Simulation summary

When orthorhombic Se₃SnSr₂ [#71] is calculated with r²SCAN+rVV10, the shear elastic modulus is 28.2 GPa, the Young's modulus of elasticity is 71.1 GPa, the ν is 0.26, the mass density is 4.99 g/cm^3, the B is 49.3 GPa and the universal anisotropy factor A_U is 1.5.
When orthorhombic CuHO₅SrV [#19] is calculated with DFT (r2SCAN), the shear elastic modulus is 39.3 GPa, the Young's modulus of elasticity is 100 GPa, the ν is 0.28, the mass density is 4.39 g/cm^3, the B is 70.6 GPa and the universal anisotropy factor A_U is 0.47.
We ran DFT (r2SCAN) on rhombohedral Ni₂SiSr [#166] and found that its shear elastic modulus is 38.4 GPa, its Young's modulus of elasticity is 100 GPa, its ν is 0.31, its mass density is 5.29 g/cm^3, its B is 83.0 GPa and its universal anisotropy factor A_U is 2.4.
When monoclinic Ga₂PdSr₂ [#12] is calculated with DFT (r2SCAN), the shear elastic modulus is 13.0 GPa, the Young's modulus of elasticity is 35.4 GPa, the ν is 0.36, the mass density is 5.33 g/cm^3, the B is 42.1 GPa and the universal anisotropy factor A_U is 3.1.
We ran DFT (r2SCAN) on orthorhombic BaGa₂Si₂ [#63] and found that its shear elastic modulus is 38.7 GPa, its Young's modulus of elasticity is 95.2 GPa, its ν is 0.23, its mass density is 4.82 g/cm^3, its B is 58.6 GPa and its universal anisotropy factor A_U is 0.19.
We ran r²SCAN+U on trigonal CoF₆MgNi [#163] and found that its shear elastic modulus is 49.7 GPa, its Young's modulus of elasticity is 130 GPa, its ν is 0.31, its mass density is 4.30 g/cm^3, its B is 109 GPa and its universal anisotropy factor A_U is 0.46.
We ran DFT (r2SCAN) on tetragonal AlNi₆Zn [#123] and found that its shear elastic modulus is 89.3 GPa, its Young's modulus of elasticity is 233 GPa, its ν is 0.30, its mass density is 8.39 g/cm^3, its B is 198 GPa and its universal anisotropy factor A_U is 1.7.
When orthorhombic B₃MnMo₃ [#63] is calculated with DFT (r2SCAN), the shear elastic modulus is 183 GPa, the Young's modulus of elasticity is 452 GPa, the ν is 0.23, the mass density is 8.51 g/cm^3, the B is 284 GPa and the universal anisotropy factor A_U is 0.17.